Simulation summary

| Crystal | Symmetry | System | Theory | Remark | Substitution energy [eV] |
|---|---|---|---|---|---|
| RbInAs | C2/m, No. 12 | point defect Pb_In, substitution level 1/12 | PBEsol | doubtful | 0.77 |
| hexagonal Sb2Te | P-3m1 | Cd substituting for Sb (site 3 of 3), 1 in 24 | MS-PBEl | doubtful: it includes the strain energy of another functional's geometry | 0.58 |
| Sn3Ge7Si2 | Cm | Al substituting for Ge (site 3 of 7), 1 in 21 | PET-OMAD-S (machine-learned potential) | - | 0.17 |
| CaSc₂O₄ | Cmcm, No. 63 | point defect In_Ca, substitution level 1/6 | PBEsol | - | 5.16 |
| Mg₂Si | P6̄2m, No. 189 | point defect As_Si (site 2 of 2), substitution level 1/18 | PET-OMAD-S (machine-learned potential) | - | -1.21 |
| Rh₄NiSi₂ | R3̄m, No. 166 | point defect As_Si, substitution level 1/8 | r²SCAN | doubtful: it includes the strain energy of another functional's geometry | 0.85 |
| LaTiNbO₆ | C2, No. 5 | point defect S_O (site 2 of 6), substitution level 1/24 | AM05 | doubtful: it includes the strain energy of another functional's geometry | 3.28 |
| Rb₂Cu₂TiS₄ | P4₂/mcm, No. 132 | point defect Zr_Ti, substitution level 1/4 | PET-OMat-S (machine-learned potential) | - | -0.05 |
| Ga₈P₇As | Fmm2, No. 42 | point defect Ge_P (site 3 of 3), substitution level 1/14 | HSE06 | doubtful: it includes the strain energy of another functional's geometry | 1.91 |
| Ca₂Ag₄ZnAl₃ | P4̄m2, No. 115 | point defect Li_Ag (site 3 of 3), substitution level 1/16 | PBEsol | - | 0.62 |
| CdHg₂Te₃ | Pm, No. 6 | point defect Au_Cd (site 1 of 2), substitution level 1/4 | optB88-vdW | doubtful: it includes the strain energy of another functional's geometry | 1.16 |
| RhSnS | P-1 | Se substituting for S, 1 in 12 | LDA | doubtful: it includes the strain energy of another functional's geometry | 0.42 |
| La₂CoCuC | P4/mmm, No. 123 | point defect Ag_Cu, substitution level 1/6 | PBEsol | - | -0.39 |
| cinnabar-type HgSe | P3₂21, No. 154 | point defect Sn_Hg, substitution level 1/12 | vdW-DF-C09 | doubtful: it includes the strain energy of another functional's geometry | -0.53 |
| In₅AlP₄As₂ | Pm, No. 6 | point defect Hg_Al, substitution level 1/4 | PBEsol | - | 1.81 |
| Mg3Pb5S8 | Amm2 | Bi substituting for Mg (site 1 of 2), 1 in 6 | HSE06 | doubtful: it includes the strain energy of another functional's geometry | 3.31 |
| Ca2Pt3Cu | R-3m | Co substituting for Cu, 1 in 4 | PET-OMat-S (machine-learned potential) | - | 0.50 |
| Hf₃Pt₄Si₄ | C2/m, No. 12 | point defect Ni_Si (next to 3 Hf and 6 Pt), substitution level 1/12 | HSE06 | - | 1.63 |
| Ba₅Ag₃ | P6₃/mcm, No. 193 | point defect La_Ba (14-fold site), substitution level 1/20 | AM05 | doubtful: it includes the strain energy of another functional's geometry | 0.22 |
| TaZn₃ | P4/mmm, No. 123 | point defect Mn_Ta, substitution level 1/8 | MACE-MPA-0 (machine-learned potential) | - | 0.27 |
| ZrTi₂InB | P2/m, No. 10 | point defect Hf_Zr, substitution level 1/6 | SevenNet-l3i5 (machine-learned potential) | - | 0.06 |
| MgPtSi | Pnma, No. 62 | point defect Al_Si, substitution level 1/16 | PBEsol | - | -0.20 |
| C-type Y₂O₃ | - | point defect Na_Y (site 1 of 2), substitution level 1/16 | HSE06 | doubtful: it includes the strain energy of another functional's geometry | 11.01 |
| Ti₂Ni | Fd3̄m, No. 227 | point defect Ag_Ni, substitution level 1/8 | LDA | doubtful: it includes the strain energy of another functional's geometry | 1.35 |